DFT results

TiW3Te6S2, nanosheet by SevenNet-l3i5 (machine-learned potential) → energy of mixing from W2Te3S and Ti2Te3S as such sheets 28.97 meV/atom